Compound  Space group  System  Theory  Remark  Result
silylation channel of the gas-phase CrO<sub>2</sub>Cl<sub>2</sub> + Si<sub>2</sub>H<sub>6</sub> reaction leading to CrO<sub>2</sub>(SiH<sub>3</sub>)Cl + SiH<sub>3</sub>Cl  -  -  PW6B95-D3(BJ)//ωB97X-D3(BJ)  not checked against measurements  ΔH‡ (298 K, singlet path, vs. separated reactants) 126.3 kJ/mol
ZnMe2 adsorbed on bare Co(0001)  -  coverage 1.19 × 10¹⁴ cm⁻², molecular state  r2SCAN+rVV10  at best metastable, as a reacted form is lower in r2SCAN+rVV10  Bader charge on the adsorbate (net, positive for electron loss) -0.08 e; work function change upon adsorption -0.36 eV; adsorbate magnetic moment, Hirshfeld spin analysis, magnitude 0.02 μ_B
F on O's site in amorphous Ga-Zn oxide (Ga:Zn = 1:5)  -  at an O site originally bonded to Zn at 1.89 Å, Zn at 1.94 Å, Zn at 1.96 Å, Zn at 2.19 Å  HSE06  a learned potential made the glass; not checked against measurements; one site in one model  energy of the oxygen vacancy filling reaction with half a molecule of F<sub>2</sub> (defect charge 0 unfilled and +1 filled, Fermi level at the conduction band minimum, negative if favoured) -3.65 eV; energy of the oxygen vacancy filling reaction with half a molecule of F<sub>2</sub> (defect charge +2 unfilled and +1 filled, Fermi level at the conduction band minimum, negative if favoured) -4.44 eV
Pt<sub>2</sub>Te<sub>3</sub>  R-3m, #166  structure optimized with r2SCAN  r2SCAN+SOC  without dispersion, so weakly bound layers or chains may lie too far apart  ballistic-limit conductance per cross-sectional area, current crossing the (0001) plane 0.119 ×10¹⁵ S/m²; ballistic-limit conductance per cross-sectional area, current crossing the (10-10) plane 0.284 ×10¹⁵ S/m²; ballistic-limit conductance per cross-sectional area, current crossing the (11-20) plane 0.279 ×10¹⁵ S/m²; ballistic-limit conductance per cross-sectional area, current crossing the (10-11) plane 0.285 ×10¹⁵ S/m²
H-covered Ge(001)-2×1, strained by −1.5% in its plane  -  reaction H* + H* → H2(g) (recombinative desorption; both atoms leave one Ge atom) with both atoms from the first of two neighbouring top atoms that aren't dimerised (GeH-H and GeH-H), 2.48 nm² cell  RPBE//r2SCAN+rVV10  not checked against measurements; includes a rearrangement after desorption  E<sub>des</sub> of the gaseous product -0.42 eV
an isolated pair of neutral H and Te atoms  -  lowest electronic state found  scalar-relativistic r2SCAN  -  highest occupied molecular orbital (HOMO) energy at r = 0.05 Å -6.91 eV; highest occupied molecular orbital (HOMO) energy at r = 0.07 Å -6.89 eV; highest occupied molecular orbital (HOMO) energy at r = 0.1 Å -6.84 eV; highest occupied molecular orbital (HOMO) energy at r = 0.125 Å -6.82 eV; highest occupied molecular orbital (HOMO) energy at r = 0.15 Å -6.81 eV; highest occupied molecular orbital (HOMO) energy at r = 0.2 Å -6.77 eV
hafnium-doped SnO<sub>2</sub> (space group P42/mnm) with 4.17% of the tin substituted (1.1×10²¹ dopant atoms/cm³)  -  periodic dopants in the neutral charge state, lattice vectors of the r2SCAN-relaxed undoped host, spin-orbit effects omitted  TASK on r2SCAN geometries  not checked against measurements  mean energy of the Hf d level in the conduction band relative to the VBM 5.83 eV; lower edge of the Hf d level in the conduction band relative to the VBM 5.66 eV; upper limit of the conduction-band Hf d level above the valence band maximum (VBM) 6.12 eV; proportion of states occupied in the conduction-band Hf d level 0.0 %; degree of localisation on Hf of the Hf d level in the conduction band 34 %
Ga/W co-substituted rutile TiO<sub>2</sub> (2 Ga and 1 W per 8 f.u., each replacing one Ti)  -  most stable configuration found, fully relaxed, C2/m symmetry, ideal rutile axes, a ≤ b  LDA  the same calculation in PBEsol on the r2SCAN+rVV10 structure missed its lab check; its symmetry isn't settled  optical dielectric constant ε<sub>opt</sub> (E ∥ a) 6.41; clamped-ion permittivity along the b axis 6.41; clamped-ion dielectric constant in the c direction 7.30
polar orthorhombic (Pca21) HfO2 with Al on 6.25% of the cation sites and compensating vacancies on 1.56% of the O sites  -  clamped to the polar phase's (001) plane at -1% biaxial strain, in its own lowest orientation, one quasi-random Hf30Al2O63 cell  r2SCAN  not checked against measurements  shortest edge length of the pseudo-cubic unit cell 4.960 angstrom; middle pseudocubic lattice parameter 5.076 angstrom; longest pseudocubic lattice parameter 5.191 angstrom
gaseous Rh(OAc)  -  name: (acetato)rhodium  r2SCAN-D4//ωB97X-D3(BJ)  the singlet is spin-contaminated, so the true gap may differ much  singlet energy relative to the triplet (without ZPE) 0.33 eV
NiSi(010) (clean surface, Pnma indexing, b = shortest axis)  -  C atom (in CH3; bonded to 3 H, and to Si of the surface) of reacted AlHMe2 (split into CH4Al (on Ni and Si) and CH3 (on Si)), coverage 0.89 × 10¹⁴ cm⁻²  r2SCAN ΔSCF on r2SCAN+rVV10 geometries  not checked against measurements; the thin slab distorts; the surface is metastable, as it has a lower form; other products may be lower  core-level C 1s binding-energy shift (relative to C bonded to 3 H and Al in gaseous AlHMe2, after adding the adsorbate-free surface's work function) -1.45 eV; initial-state part of the C 1s shift (relative to C bonded to 3 H and Al in gaseous AlHMe2, after adding the adsorbate-free surface's work function) 1.03 eV; final-state (screening) part of the C 1s shift (relative to C bonded to 3 H and Al in gaseous AlHMe2, after adding the adsorbate-free surface's work function) -2.48 eV
α-cristobalite SiO2(101) with 4.9 single silanols per nm²  -  reaction O-SiH3* + H2O2 → O-SiH2(OOH)* + H2 (co-reactant's ligand exchange; following O-H* + SiH3(NiPr2) → O-SiH3* + HNiPr2; the grafted Si is bonded to one O of the surface), 1.63 nm² cell  rev-vdW-DF2//r2SCAN+rVV10  not checked against measurements  adsorption energy before reaction (negative if bound) -0.69 eV; energy change on going from the separated reactants to the separated products -0.98 eV; overall reaction energy at the best site found, separated reactants to separated products -1.25 eV; energy change from separated reactants to products still adsorbed on the surface -1.07 eV; E<sub>des</sub> of the gaseous product 0.09 eV
amorphous Al<sub>2</sub>O<sub>3</sub> with 7.2×10¹⁴ OH/cm²  -  reaction C3H9Si* + H2O → C3H10OSi + H* at a full inhibitor layer of (dimethylamino)trimethylsilane (bound by SiMe3(NMe2) + H* → SiC3H9* + C2H7N; 2.7 per nm²), A = 1.11 nm² per cell  HSE06-D3(BJ)//r2SCAN+rVV10  r2SCAN+rVV10 missed its lab check on layers' densities and losses; a higher saddle may lie on the way; a lower path may exist; one patch of a glass that a learned potential made; the slab has a lower form  E<sub>TS</sub> − E<sub>IS</sub>, with the adsorbed state as initial state (IS) 1.82 eV; apparent activation energy relative to the separated reactants 1.06 eV
clean (10-10)-oriented GaN surface  -  C atom (in CH3; bonded to 3 H, and to Ga of the surface) of reacted InMe3 (split into CH3In (on Ga and N), CH3 (on N) and CH3 (on Ga)), coverage 1.01 × 10¹⁴ cm⁻²  HSE06 ΔSCF on r2SCAN+rVV10 geometries  its lab check passed, but had no case like this; other products may be lower  C 1s core-level binding energy (CLBE, from the surface's pre-adsorption vacuum level, aligned to one measured peak) 288.20 eV
reaction cyclo[CCCCHCHCH]* → CCHCHCHCC* on Si-terminated tetragonal WSi2(112)  -  -  r2SCAN+rVV10//rev-vdW-DF2  the same calculation in rev-vdW-DF2 missed its lab check; the barrier may be too low, as DFT didn't follow the whole path  reaction barrier measured from the adsorbed reactant 3.08 eV
fluorinated β-Ga<sub>2</sub>O<sub>3</sub>(010) (rearranged, terminal + bridging F) with 5.8 HF/nm² adsorbed  -  surface area of 1.37 nm² per cell  r2SCAN+rVV10  a rebuilt layer, which a real surface needn't reach; from a provisional projection  mean H-O ICOHP for added H bonded to 1 O -8.91 eV; mean ICOBI per H–O bond, added H with 1 O neighbours 0.70
gas-phase dissociation In(MeCp)Me2⁻ (rearranged) → In(MeCp)Me + CH3⁻  -  -  ωB97M-V//ωB97X-D3(BJ)  not checked against measurements  E<sub>diss</sub> at 0 K 3.01 eV
gas-phase CrO<sub>2</sub>Cl<sub>2</sub>···AlH<sub>3</sub> adduct formed prior to ligand exchange to CrH(O)<sub>2</sub>Cl and AlH<sub>2</sub>Cl  -  calculated as a singlet  ωB97X-D3(BJ)  -  Cr-Cl internuclear distance for the bond broken in going from reactants to products 2.09 angstrom; Mayer bond index of the Cr-Cl bond that the reaction cleaves 1.09; Al-H internuclear distance for the bond broken in going from reactants to products 1.60 angstrom; Mayer bond index of the Al-H bond that the reaction cleaves 0.93; Cr–H separation for the bond created by the reaction 3.42 angstrom; Mayer bond index of the Cr-H bond that the reaction creates 0.03
threefold-coordinated Si atom with one dangling bond and three N neighbours, near the interface between Si<sub>3</sub>N<sub>4</sub> and the polar faces of Al<sub>0.25</sub>Ga<sub>0.75</sub>N  -  1.0 Å into the amorphous Si3N4 from interface 2, the N face, (000-1), of Al0.25Ga0.75N against Si3N4, total charge 0, reaction: Si• + H2 → Si-H + H  LC-ωPBE  one path at one site in one model; the products have a lower arrangement; not checked against measurements  final-state energy relative to the isolated neutral dangling bond and gas-phase H<sub>2</sub> 0.54 eV
Hf0.5Zr0.5O2/SiO2 on Si(001)  -  Si atom (bonded to 4 O at 1.60 to 1.68 Å; 2.6 Å into the amorphous SiO2 from the SiO2/Hf0.5Zr0.5O2 interface nearest the channel's lower face) in a stack  HSE06 ΔSCF  atoms' shifts narrowly missed their lab check; one small model of the interface; the frozen core made Si's shifts 12% too large in test molecules; includes this model's interface dipole  ΔBE(Si 2p) vs. the mean in the Si interior 4.64 eV
oxidative attack of H<sub>2</sub>O<sub>2</sub> on the Si–Ge bond of the SiH(OH)<sub>2</sub>–GeH<sub>3</sub> cluster model of SiGe in water  -  1 M etchant, +3 explicit H2O, multi-step oxidation  LC-ωPBE-D3(BJ)/SMD//B3LYP-D4  this method missed its lab check  ΔG of the reactant complex vs. separated reactants (25 °C) 25.5 kJ/mol; G(first intermediate, adduct) − G(separated reactants) at 25 °C 84.2 kJ/mol; Gibbs free energy change from the separated reactants to the second intermediate, an adduct, at 25 °C 56.5 kJ/mol; Gibbs energy of the third transition state relative to the separated reactants (Ge-O forms, Si-Ge breaks, O-O breaks and H transfer, 25 °C) 116.8 kJ/mol; relative free energy of the product complex (PC) at 25 °C, with the sum of the isolated reactants set to zero -453.2 kJ/mol
amorphous multicomponent oxide with In, Ga and Zn cations in a mole ratio of 10:1:1  -  In atom (bonded to 6 O at 2.10 to 2.46 Å), quenched, defect-free, sample ID 1  HSE06 on r2SCAN geometries  such values missed their lab check, which had only other elements; a learned potential made the glass; the sign means little, as η is near 1  ¹¹⁵In quadrupolar coupling constant C_Q 196 MHz
gas-phase ion-pair formation e⁻ + ZnMe(vinyl) → ZnMe⁺ + C2H3⁻ + e⁻  -  -  r2SCAN-D4//ωB97X-D3(BJ)  not checked against measurements  thermodynamic threshold energy at 0 K 10.23 eV
bare molybdenum(110)  -  reaction [C5H7O2]* + Mo(NMe2)4 → NMe2* + [C5H7O2]Mo(NMe2)3* (Mo(NMe2)4 = tetrakis(dimethylamido)molybdenum) at a full inhibitor layer of acetylacetone (enol) (bound by Hacac → C5H7O2* + ½ H2; 3.3 per nm²), less one molecule per cell,, A = 1.54 nm² per cell  r2SCAN+rVV10  not checked against measurements; the reference layer relaxed to a lower form  ΔE<sub>r</sub> for forming the adsorbed products from the non-interacting reactants 1.46 eV